DFT results

Within optB86b-vdW, MgIrLi2 (No. 139) is found to have a lowest optical phonon at the zone centre (negative if imaginary) of 130.4 cm⁻¹.